First-principles data

| compound | space group | functional | ΔHf [eV/atom] |
|---|---|---|---|
| Mn2VGe | Fm-3m | r2SCAN+rVV10 | -0.27 |